DFT results

RPBE-D3//r2SCAN+rVV10 predicts that HBr adsorbed on hydroxylated α-quartz SiO2(0001) with 9.7 geminal OH groups per nm² (not dissociated, surface concentration 0.70E14 cm-2) (remark: the same calculation in r2SCAN+rVV10 missed its lab check) has an electronic adsorption energy ΔE_ads, exothermic negative of -0.23 eV.